monoclinic MnPO4 (manganese(III) orthophosphate) (space group C2/c, monoclinic) by r²SCAN+U => mean Mn spin moment together with the spin it induces in its surroundings 4 μB
LiY2OsO6 (space group P21/c) by DFT (r2SCAN) => mean Os spin moment together with the spin it induces in its surroundings 3 μB
orthorhombic CoNiTe2 (space group Ibam, orthorhombic) by DFT (r2SCAN) (remark: With all its spins parallel, the crystal lies 9.7 meV per spin above this order in r2SCAN+rVV10, which is far less than in the model. So its spins don't follow the model, and none of these values can be relied on) => mean Co spin moment together with the spin it induces in its surroundings 2.11 μB
monoclinic PdCoBi2O6 (space group P21/c, monoclinic) by r²SCAN+U => mean Co spin moment together with the spin it induces in its surroundings 3 μB